First-principles data

## vacant O site near the boundary between non-crystalline Al2O3 and non-crystalline In3GaZn2O8, 6.7 Å into the amorphous In3GaZn2O8 from interface 2, total charge +1, reaction: H in the O vacancy → the vacancy + H on a nearby anion
r²SCAN results
remark: one path at one site in one model; not checked against measurements
forward barrier: 0.60 eV

## ordinary Hf–O bond in the vicinity of the interface of amorphous HfO2 on amorphous InGaZn4O7, 1.7 Å into the amorphous HfO2 from interface 2, total charge 0, reaction: among the atoms of Hf-O + HF, a step that breaks In-F, Zn-F, Hf-O, Hf-O and O-H and forms Zn-O, O-H, Hf-F and Hf-F
HSE06 results
remark: one path at one site in one model; a more direct path may be much lower; not checked against measurements
forward barrier: 2.05 eV
reverse barrier: 1.02 eV

## ordinary Si–O bond in the vicinity of the interface of amorphous La2O3 on amorphous SiO2, 2.7 Å into the amorphous SiO2 from interface 1, total charge 0, reaction: Si-O + H2O → Si-OH + H-O
RPBE results
remark: one path at one site in one model; more than one step, with one saddle converged; not checked against measurements
forward barrier: 0.25 eV
reverse barrier: 1.66 eV

## Si_2O≡Si dangling bond near the Si(001)/SiO2 interface, 1.2 Å into the Si from interface 1, total charge 0, reaction: Si• + HF → Si-F + H
HISS results
remark: one path at one site in one model; the released atom ends up bonded, not free; not checked against measurements
forward barrier: 1.06 eV
reverse barrier: 2.07 eV
reaction energy (final less initial state): -1.01 eV

## V_O near the interfaces of a Hf0.5Zr0.5O2/SiO2 bilayer on Si(001), 0.1 Å into the amorphous SiO2 from interface 2, the first interface of SiO2 with Hf0.5Zr0.5O2, total charge +2, reaction: H in the O vacancy + H on a nearby anion → the vacancy + H2
HSE06 results
remark: one path at one site in one model; more than one step, with one saddle converged; not checked against measurements
forward barrier: 0.38 eV
reverse barrier: 1.19 eV

## Si dangling bond with two Si and one O back bonds near the interface of Si(001) with a HfO2/SiO2 stack, 0.5 Å into the Si from interface 4, the lower (001) face of Si against SiO2, total charge 0, reaction: Si• + H2O → Si-OH + H
LC-ωPBE results
remark: one path at one site in one model; the molecule starts bonded to another atom; the released atom ends up bonded, not free; not checked against measurements
forward barrier: 1.63 eV
reaction energy (final less initial state): -0.22 eV

## threefold-coordinated Si with two C and one N neighbours and an unpaired dangling bond, near the nitrided SiO2/4H-SiC(11-20) interface, 0.6 Å into the 4H-SiC from interface 1, total charge 0, reaction: Si-H + HF → Si-F + H2
HSE06 results
remark: one path at one site in one model; an end point may not be fully relaxed; not checked against measurements
forward barrier: 1.28 eV

## regular Ga-O bond near the interface of amorphous Al2O3 on β-Ga2O3(-201), 1.8 Å into the β-Ga2O3 from interface 1, total charge 0, reaction: Ga-O + H2 → Ga-H + H-O
HISS results
remark: one path at one site in one model; the reactants have a lower arrangement; not checked against measurements
forward barrier: 1.17 eV

## vacant O site near the boundary between non-crystalline SiO2 and non-crystalline InGaZnO4, 1.6 Å into the amorphous SiO2 from interface 1, total charge +1, reaction: H in the O vacancy → the vacancy + H on a nearby anion
HISS results
remark: one path at one site in one model; may include a change elsewhere in the stack; not checked against measurements
forward barrier: 2.26 eV
reverse barrier: 2.41 eV
reaction energy (final less initial state): -0.15 eV

## regular O atom near the interface of amorphous SiO2 on β-Ga2O3(-201), 5.8 Å into the amorphous SiO2 from interface 2, total charge +1, reaction: among the atoms of O-H, a step that breaks O-H and forms O-H
HSE06 results
remark: one path at one site in one model; a more direct path may be much lower; not checked against measurements
forward barrier: 1.62 eV
reverse barrier: 1.30 eV

## S vacancy near the interface of an amorphous SiO2 layer on a MoS2 monolayer, 1.5 Å into the monolayer MoS2 from interface 1, total charge +1, reaction: H in the S vacancy → the vacancy + H on a nearby anion
HSE06+D3(BJ) results
remark: one path at one site in one model; may include a change elsewhere in the stack; not checked against measurements
forward barrier: 1.70 eV
reverse barrier: 1.29 eV
reaction energy (final less initial state): 0.41 eV

## N dangling bond (backed by two Si) near the interface of Si3N4 on Si(001), 0.4 Å into the Si from interface 1, total charge 0, reaction: N• + H2 → N-H + H
LC-ωPBE results
remark: one path at one site in one model; the released atom ends up bonded, not free; the reactants have a lower arrangement; not checked against measurements
forward barrier: 0.50 eV

## Si(001)/Si2N2O interface, Si dangling bond (backed by three Si, a centre of the Pb family) near the interface, 0.8 Å into the Si from interface 1, total charge +1, reaction: among the atoms of Si-H + H in a bond of the channel, a step that breaks Si-H and forms Si-Si and H-H
HISS results
remark: one path at one site in one model; a more direct path may be much lower; the H2 is bound to the site; the same calculation in HSE06 missed its lab check
forward barrier: 1.31 eV
reverse barrier: 0.62 eV

## Ge_2O≡Ge dangling bond near the Ge(001)/SiO2 interface, 0.6 Å into the Ge from interface 1, total charge 0, reaction: Ge• + H2 → Ge-H + H
LC-ωPBE results
remark: one path at one site in one model; the released atom ends up bonded, not free; not checked against measurements
forward barrier: 1.19 eV

## vacant O site near the boundary between non-crystalline HfO2 and non-crystalline InGa3Zn2O8, 6.3 Å into the amorphous InGa3Zn2O8 from interface 2, total charge +2, reaction: H in the O vacancy + H on a nearby anion → the vacancy + H2
HSE06 results
remark: one path at one site in one model; an end point may not be fully relaxed; may include a change elsewhere in the stack; not checked against measurements
forward barrier: 2.38 eV
reverse barrier: 0.23 eV
reaction energy (final less initial state): 2.15 eV

## N vacancy close to the Si3N4/Al0.25Ga0.75N interface for the two polar orientations of Al0.25Ga0.75N, 1.2 Å into the amorphous Si3N4 from interface 1, the metal face, (0001), of Al0.25Ga0.75N against Si3N4, total charge +1, reaction: the N vacancy + H2 → 2 H on its cations
HISS results
remark: one path at one site in one model; not checked against measurements
forward barrier: 0.49 eV
reverse barrier: 2.55 eV
reaction energy (final less initial state): -2.07 eV